formula, space group, case, theory, remark, result
MgGa2HfO6, R3, "neutral Cu interstitial, 40-atom cell", PBEsol, -, calculated occupied-unoccupied gap 0.000 eV
LiInS₂ (lithium indium disulfide), Pna2₁, "point defect V_In⁰, 32-atom simulation cell", HSE06, -, calculated occupied-unoccupied gap 1.404 eV; net μ_spin per cell 1 Bohr magnetons; largest local magnetic moment (spin contribution) 0.416 Bohr magnetons
Ba2SnBi2, Cc, "La substituting for Ba (7-fold site), 1 in 12", HSE06, -, calculated occupied-unoccupied gap 0.000 eV
ordered InP₀.₅As₀.₂₅Sb₀.₂₅, P4̄m2, "point defect Se_Sb, site fraction 1/4", PBEsol, -, calculated occupied-unoccupied gap 0.000 eV
BaCdS₂, Pnma, "point defect V_Ba⁰, 32-atom simulation cell", DD-PBE0, "doubtful: the run may have ended in a false, metastable or unconverged electronic or spin state", calculated occupied-unoccupied gap 0.000 eV; net μ_spin per cell 0.500 Bohr magnetons; largest local magnetic moment (spin contribution) 0.088 Bohr magnetons
Cs₂SnCl₆ (cesium chlorostannate), P3̄m1, "point defect Csᵢ⁰, 27-atom simulation cell", r2SCAN+D3(BJ), -, calculated occupied-unoccupied gap 0.362 eV
LaAs₅, P2₁/m, "point defect P_As (5-fold site), site fraction 1/30", r²SCAN, -, calculated occupied-unoccupied gap 0.059 eV
Mg₂Si (dimagnesium silicide), Fm3̄m, -, PBEsol+D3(BJ), -, calculated occupied-unoccupied gap 0.118 eV
lithium niobate-type zinc metagermanate, -, "point defect Se_Zn, site fraction 1/8", HISS, -, calculated occupied-unoccupied gap 2.249 eV
ordered HfS₁.₅Se₀.₅, P3m1, "point defect V_S⁰ (site 3 of 3), 24-atom simulation cell", HSE12, -, calculated occupied-unoccupied gap 0.000 eV
MgAg2SnSe4, I-4, "Hg substituting for Ag (site 2 of 2), 1 in 8", LDA, -, calculated occupied-unoccupied gap 0.000 eV
ordered Sn₀.₁₂₅Ge₀.₆₈₇₅Si₀.₁₈₇₅, Pm, "point defect In_Ge (site 7 of 11), site fraction 1/22", PBEsol, -, calculated occupied-unoccupied gap 0.000 eV